First-principles data

## ordered In₀.₅Ga₀.₂₅Al₀.₂₅Sb [P4̄m2, tetragonal], ε_[001] = +1%, uniaxial
PBE+D3(BJ) results
remark: doubtful: the gap is so narrow that the bands may be crossed or inverted
computed smallest direct gap: 0.082 eV

## S₄SnZr [P2/m, monoclinic]
PBE+D3(BJ) results
remark: without LO-TO splitting
ω_max(Γ): 329 1/cm

## BGaN₂ [P6̄2m, hexagonal]
r2SCAN+rVV10 results
volume per atom: 11.2 Å3/atom

## InScO3 [R3c], on the lattice of GaScO3
SCAN results
computed energy band gap: 4.00 eV

## In2Ga2SbBi3 [Pm], -1.2% biaxial strain in the (001) plane
DFT (PBEsol) results
computed energy band gap: 0.00 eV

## A15 GaNb₃
r2SCAN+rVV10 results
remark: doubtful: it includes the strain energy of another functional's geometry
formation energy per atom: -0.23 eV atom⁻¹

## CaKO₆TaZr [F4̄3m, cubic], under 4 GPa
DFT (r2SCAN) results
volume per atom: 13.1 Å3/atom

## MgNiO₆Ti₂ [R3, rhombohedral], +2% biaxial strain parallel to (0001)
hybrid DFT (HSE06) results
total magnetic moment per atom: 0.20 Bohr magnetons per atom